First-principles data

We ran BEEF-vdW on the molybdenum cobalt boride MoCo2B4 (Immm) and found that its density of states within about 0.2 eV of the Fermi energy is 0.281 states/eV per atom. When TiOs2Sn intermetallic (Fm-3m) is calculated with r²SCAN (remark: without LO-TO splitting), the highest Γ-point phonon frequency is 228 cm⁻¹. We ran TASK on the beryllium sulfide BeS (P42/mnm) and found that its theoretical E_g^dir is 5.193 eV. We ran r²SCAN on Nb4V2CN5 (P3m1) and found that its phonon-limited basal-plane resistivity at 300 K is 23.18 micro-ohm cm, its phonon-limited electrical resistivity ρ_c at 300 K is 62.45 micro-ohm cm, its electron-phonon coupling strength λ is 0.285 and its electron mean free path at 300 K is 7.577 nm. When Sn2Ge3S2Se3 (R3m) (-0.75% axial strain in the [0001] direction) is calculated with HSE06, the atomic volume is 24 Å³/atom. When the yttrium cobalt phosphide YCo2P2 (I4/mmm) is calculated with SevenNet-l3i5 (machine-learned potential), the Hill-averaged shear modulus G_H is 75.39 GPa, the E_Hill is 194.1 GPa, the elastic stiffness coefficient c11 is 282.1 GPa, the elastic stiffness coefficient c12 is 93.83 GPa, the elastic stiffness coefficient c13 is 104.9 GPa and the elastic stiffness coefficient c33 is 206.0 GPa. We ran r²SCAN on CoNiAl2 intermetallic (Cm) and found that its atomic volume is 12 Å³/atom. When the calcium gold silicide CaAuSi (P-6m2) (with the lattice vectors of SrAuSi) is calculated with rSCAN, the density of states within about 0.2 eV of the Fermi energy is 0.424 states/eV per atom and the avg. Fermi velocity v_F is 7.112 10⁵ m/s.